neutral complex [BF3(H2O)] in water, tetrahedral, singlet
functional: B3LYP-D4/C-PCM with 12 explicit outer waters
mean B–F bond distance: 1.406 angstrom
⟨r(B–OH2)⟩: 1.483 angstrom
number of hydrogen bonds donated to outer-sphere water molecules: 2
number of H-bonds accepted by the solute from the outer waters: 2